Calculated properties

Calculations on CsAgF₃ (I4/mcm, #140) with AM05 yield a density of states within about 0.4 eV of the Fermi level of 0.253 states/eV per atom.
Calculations on GaAlO₃ (R32, #155) with GGA-PBE yield a volume of 9.4 Å³ per atom.
With GGA-PBE, we obtain for a (110) slab of LaNiSi (I4₁md, #109) (4.4 Å thin film) a surface energy of 1.12 J/m².
With GGA-PBE, we obtain for a neutral vacant F site in cubic KSF (Fm3̄m, #225) (36 atoms/cell) a net spin moment of the cell of 1 μB and a largest spin moment on one atom of 0.095 μB.
With MACE-MPA-0 (machine-learned potential), we obtain for NiCr2Te4 (C2/m) (remark: without LO-TO splitting) a highest zone-center phonon frequency of 206 cm⁻¹.
With GGA-PBEsol, we obtain for Mg₂Li₃NiIn₂ (P4̄m2, #115) a density of states within about 0.4 eV of the Fermi level of 0.336 states/eV per atom and an energy of mixing from MgNi2In and MgLi2In in the Fm-3m structure of -9.696 meV/atom.
Calculations on a (010) slab of TiGeO₄ (Cmmm, #65) (6.4 Å thin film) with GGA-PBE yield a calculated smallest direct gap of 1.832 eV.
With GGA-PBEsol, we obtain for an As-on-S substitution in barium disulfide (C2/c, #15) (6.25% As doping) (remark: doubtful) a net spin moment of the cell of 1 μB.
With GGA-PBEsol, we obtain for PtTe (P6₃/mmc, #194) (remark: doubtful) a mean Fermi velocity of 6.508 10⁵ m/s.
Calculations on a neutral Al-on-Ga antisite defect (site 2 of 4) in Ga₂AlAs₃ (P3m1, #156) (36-atom cell, chemical potentials of the pure elements) with GGA-PBE (remark: doubtful) yield a formation energy of -0.28 eV.
With r²SCAN+rVV10, we obtain for a neutral vacant Sn site in NbSnS₄ (P2/m, #10) (24 atoms/cell) a density of states within about 0.4 eV of the Fermi level of 0.109 states/eV per atom.
Calculations on Cd₃CoSe₂S₂ (Amm2, #38) with optB88-vdW (remark: doubtful: it includes the strain energy of another functional's geometry) yield an energy of mixing from Cd3CoS4 and Cd3CoSe4 in the Amm2 structure of 2.632 meV/atom.